Simulation summary

crystal	symmetry	theory	density of states within about 0.2 eV of the Fermi level [states/eV per atom]
Hf5Co	Cmmm	r²SCAN	1.204